Computed values

We ran r2SCAN on a (01-12)-oriented surface of K4Zr5O12 (P-3m1) and found that its surface energy is 1.1 J/m2.
We ran r2SCAN on the (11-20) surface of Y2Cu7 (R-3m) and found that its surface energy is 1.5 J/m2.
When a (230)-oriented surface of Ag2BeSiSe4 (Pc) is calculated with r2SCAN (remark: perhaps lowered by a distortion), the surface energy is 0.2 J/m2.
We ran r2SCAN on a (112)-oriented surface of Ti3Pd5 (P4/mmm) and found that its surface energy is 1.9 J/m2.
We ran r2SCAN+rVV10 on a (001)-oriented surface of Mg2Ag5Zn5 (C2/m) and found that its surface energy is 1.2 J/m2.
When a (010)-oriented surface of CaMgAl (Imma) is calculated with r2SCAN, the surface energy is 0.9 J/m2.
When the (131) surface of Ti5WC6 (C2/m) is calculated with r2SCAN, the surface energy is 1.6 J/m2.
When a (0001)-oriented surface of Zr5CuBi3 (P6_3/mcm) is calculated with r2SCAN+rVV10, the surface energy is 1.5 J/m2.